First-principles data

Within r²SCAN molecular dynamics, the recoil ejection of SiCl from the surface of Si(100)-(2×1), with one H on each dimer atom, then modified (H replaced by Cl: 5.1 per nm²) (kick along the outward normal to the group SiCl as a whole, which has 3 Si-Si bonds to the surface and whose Si lies 1.93 Å below the highest atom, 1.18 nm² cell at 0 K, one trajectory after a recoil of 9.554 eV) is found to have a spin magnetic moment within the atom-centered spheres of the SiCl at 9.71 fs into the trajectory of 0.00 Bohr magnetons, a spin magnetic moment within the atom-centered spheres of the SiCl at 20.17 fs into the trajectory of 0.00 Bohr magnetons, a spin magnetic moment within the atom-centered spheres of the SiCl at 33.78 fs into the trajectory of 0.00 Bohr magnetons, a spin magnetic moment within the atom-centered spheres of the SiCl at 49.14 fs into the trajectory of 0.00 Bohr magnetons, a spin magnetic moment within the atom-centered spheres of the SiCl at 68.94 fs into the trajectory of 0.02 Bohr magnetons and a spin magnetic moment within the atom-centered spheres of the SiCl at 93.14 fs into the trajectory of 0.00 Bohr magnetons.